Q: What does DFT (PBEsol) give for Au4PF [P-43m] (remark: doubtful: the cell is unstable against strain in DFT)?
A: The elastic stiffness coefficient c11 is 67.05 GPa, the elastic stiffness coefficient c12 is 69.47 GPa and the elastic stiffness coefficient c44 is -10.83 GPa.

Task: estimate the PET-MAD-S 1.6 (machine-learned potential) result for Zn2AsI [R-3m].
Answer: elastic stiffness coefficient c11 93.45 GPa, elastic stiffness coefficient c12 40.82 GPa, elastic stiffness coefficient c13 22.45 GPa, elastic stiffness coefficient c33 92.07 GPa and elastic stiffness coefficient c44 8.51 GPa

Q: What does SevenNet-l3i5 (machine-learned potential) give for LaLuO3 (lanthanum lutetium oxide) [P3m1]?
A: The elastic stiffness coefficient c11 is 191.5 GPa, the elastic stiffness coefficient c12 is 141.0 GPa, the elastic stiffness coefficient c13 is 75.88 GPa, the elastic stiffness coefficient c33 is 139.9 GPa and the elastic stiffness coefficient c44 is 56.06 GPa.

Task: estimate the DFT (LDA) result for ScN (scandium mononitride) [P63mc] (in the unit cell of GaN).
Answer: elastic stiffness coefficient c11 354.4 GPa, elastic stiffness coefficient c12 314.4 GPa, elastic stiffness coefficient c13 330.0 GPa, elastic stiffness coefficient c33 259.7 GPa and elastic stiffness coefficient c44 30.03 GPa

Q: What does PET-MAD-S 1.6 (machine-learned potential) give for Nb3Sn [Pm-3m] (remark: doubtful: the cell is unstable against strain in DFT)?
A: The elastic stiffness coefficient c11 is 142.7 GPa, the elastic stiffness coefficient c12 is 147.2 GPa and the elastic stiffness coefficient c44 is 72.29 GPa.

Q: What does DFT (PBE) give for GeTi [Pm-3m] (remark: doubtful: the cell is unstable against strain in DFT)?
A: The elastic stiffness coefficient c11 is -37.66 GPa, the elastic stiffness coefficient c12 is 187.2 GPa and the elastic stiffness coefficient c44 is -125.3 GPa.

Task: estimate the SevenNet-0 (machine-learned potential) result for Na2O [Pn-3m].
Answer: elastic stiffness coefficient c11 13.27 GPa, elastic stiffness coefficient c12 33.33 GPa and elastic stiffness coefficient c44 9.23 GPa

Task: estimate the SevenNet-l3i5 (machine-learned potential) result for Mn2CoFe [P4/mmm] (remark: doubtful: it relaxed to a cell whose proportions differ from the given one's by over 8%).
Answer: elastic stiffness coefficient c11 175.4 GPa, elastic stiffness coefficient c12 244.4 GPa, elastic stiffness coefficient c13 214.9 GPa, elastic stiffness coefficient c33 364.3 GPa and elastic stiffness coefficient c44 159.4 GPa

Task: estimate the DFT (PBEsol) result for NaInO2 (sodium indate) [R-3m] (remark: doubtful: the cell is unstable against strain in DFT).
Answer: elastic stiffness coefficient c11 157.2 GPa, elastic stiffness coefficient c12 59.27 GPa, elastic stiffness coefficient c13 42.16 GPa, elastic stiffness coefficient c33 250.8 GPa and elastic stiffness coefficient c44 -26.20 GPa

Q: What does PET-MAD-S 1.6 (machine-learned potential) give for TiC (titanium monocarbide) [P63mc] (remark: doubtful: the cell is unstable against strain in DFT)?
A: The elastic stiffness coefficient c11 is 230.2 GPa, the elastic stiffness coefficient c12 is 244.5 GPa, the elastic stiffness coefficient c13 is 53.82 GPa, the elastic stiffness coefficient c33 is 266.6 GPa and the elastic stiffness coefficient c44 is 86.85 GPa.

Task: estimate the MACE-MPA-0 (machine-learned potential) result for IrNiSi [F-43m].
Answer: elastic stiffness coefficient c11 160.1 GPa, elastic stiffness coefficient c12 201.5 GPa and elastic stiffness coefficient c44 -101.7 GPa

Q: What does PET-OMat-S (machine-learned potential) give for TaCu [P63/mmc]?
A: The elastic stiffness coefficient c11 is 177.8 GPa, the elastic stiffness coefficient c12 is 200.7 GPa, the elastic stiffness coefficient c13 is 121.7 GPa, the elastic stiffness coefficient c33 is 236.3 GPa and the elastic stiffness coefficient c44 is 56.58 GPa.

Q: What does WC give for Mo3NbN4 [Pm-3m]?
A: The elastic stiffness coefficient c11 is 641.3 GPa, the elastic stiffness coefficient c12 is 202.3 GPa and the elastic stiffness coefficient c44 is -4.00 GPa.

Q: What does PET-OMAD-S (machine-learned potential) give for SnO2 (stannic oxide) [P42/nmc] (in the unit cell of ZrO2)?
A: The elastic stiffness coefficient c11 is 289.3 GPa, the elastic stiffness coefficient c12 is 253.2 GPa, the elastic stiffness coefficient c13 is 88.33 GPa, the elastic stiffness coefficient c33 is 290.0 GPa and the elastic stiffness coefficient c44 is -6.86 GPa.

Q: What does SevenNet-l3i5 (machine-learned potential) give for Sr3Ga [Fm-3m]?
A: The elastic stiffness coefficient c11 is 15.58 GPa, the elastic stiffness coefficient c12 is 16.32 GPa and the elastic stiffness coefficient c44 is 2.41 GPa.

Q: What does EAM (force field) give for Co3NiAl4 [R3]?
A: The elastic stiffness coefficient c11 is 75.52 GPa, the elastic stiffness coefficient c12 is 107.0 GPa, the elastic stiffness coefficient c13 is 68.72 GPa, the elastic stiffness coefficient c33 is 89.87 GPa and the elastic stiffness coefficient c44 is -23.87 GPa.